| Formula | Space group | Functional | Result |
|---|---|---|---|
| tetragonal ZnBaF4 | I41/a | HSE06 | calculated bandgap 7.54 eV |
| C17H13NO2 | P21 | r²SCAN+rVV10 | conduction-band effective mass 2.90 m_e |
| orthorhombic Cu4Pd3Ti4 | Immm | r²SCAN | bulk modulus B0 160 GPa |
| monoclinic AlFeY2O6 | P21/c | r²SCAN+U | C46 -3.3 GPa |
| tetragonal Co4SrGe6 | I-42m | r²SCAN | interband ε2 at 0.5 eV 24; interband ε2 at 0.75 eV 10; interband ε2 at 1 eV 8.8; interband ε2 at 1.25 eV 11; interband ε2 at 1.5 eV 15; interband ε2 at 2 eV 27 |
| orthorhombic NiY3N | Cmcm | r²SCAN | average volume per atom 20.0 A^3/atom |
| orthorhombic CoMn5 | Cmmm | r²SCAN | average Bader charge of Mn 0.12 e; average Bader charge of Co -0.58 e |
| hexagonal AlAuLa | P-6m2 | r²SCAN | nearest-neighbour Au–Al distance 2.69 Å; nearest-neighbour La–Al distance 3.19 Å; nearest-neighbour La–Au distance 3.29 Å |